Calculated properties

## monolayer of MoS2, then modified (added O: 0.7 per nm²), recoil ejection of O from the surface, outermost O atom with 1 O-S bond to the surface, 4.231 eV recoil along the outward surface normal, 1.40 nm² cell, 0 K, single trajectory
r²SCAN molecular dynamics results
local moment μ_O (within atomic spheres, t = 8.63 fs): 0.00 μB
local moment μ_O (within atomic spheres, t = 27.52 fs): 1.34 μB
local moment μ_O (within atomic spheres, t = 48.52 fs): 1.48 μB
local moment μ_O (within atomic spheres, t = 72.52 fs): 1.54 μB

## rearranged form of amorphous SiO2 with OH, recoil ejection of O from the surface, single trajectory, O bonded to 2 Si atoms of the slab and 1.59 Å lower than the highest atom, given 12.58 eV of kinetic energy along the outward normal, 1.45 nm² supercell, T = 0 K
r²SCAN molecular dynamics results
remark: a learned potential made the glass
local moment μ_O (within atomic spheres, t = 4.5 fs): 0.00 μB
local moment μ_O (within atomic spheres, t = 9.73 fs): 0.00 μB
local moment μ_O (within atomic spheres, t = 15.32 fs): 0.44 μB
local moment μ_O (within atomic spheres, t = 23.79 fs): 1.20 μB
local moment μ_O (within atomic spheres, t = 32.79 fs): 1.33 μB
local moment μ_O (within atomic spheres, t = 44.79 fs): 1.43 μB

## initially bare TiN(100), then modified (N replaced by O: 5.6 per nm²), recoil ejection of O from the surface, kick along the outward normal to the O atom, which has 5 O-Ti bonds to the surface and lies 0.16 Å below the highest atom, 0.71 nm² cell at 0 K, one trajectory after a recoil of 9.549 eV
r²SCAN molecular dynamics results
local moment μ_O (within atomic spheres, t = 5.07 fs): 0.00 μB
local moment μ_O (within atomic spheres, t = 10.37 fs): 0.00 μB
local moment μ_O (within atomic spheres, t = 15.19 fs): 0.00 μB
local moment μ_O (within atomic spheres, t = 21.84 fs): 0.00 μB
local moment μ_O (within atomic spheres, t = 29.98 fs): 0.80 μB
local moment μ_O (within atomic spheres, t = 38.12 fs): 0.96 μB

## clean NiO(100) surface, recoil ejection of O from the surface, individual trajectory of oxygen recoiling perpendicularly outward from the very top of the slab, initial kinetic energy 7.579 eV, 5 O–Ni bonds to the surface, 0 K, 1.38 nm² cell
r²SCAN molecular dynamics results
local moment μ_O (within atomic spheres, t = 67.01 fs): 1.28 μB
local moment μ_O (within atomic spheres, t = 88.01 fs): 1.35 μB

## O/W(110) at a coverage of 4.7 atoms/nm², recoil ejection of O from the surface, single trajectory, O bonded to 3 W atoms of the slab and 0.01 Å lower than the highest atom, given 7.779 eV of kinetic energy along the outward normal, 0.85 nm² supercell, T = 0 K
r²SCAN molecular dynamics results
local moment μ_O (within atomic spheres, t = 5.76 fs): 0.00 μB
local moment μ_O (within atomic spheres, t = 12.83 fs): 0.00 μB
local moment μ_O (within atomic spheres, t = 22.98 fs): 1.08 μB
local moment μ_O (within atomic spheres, t = 34.59 fs): 1.27 μB
local moment μ_O (within atomic spheres, t = 52.06 fs): 1.39 μB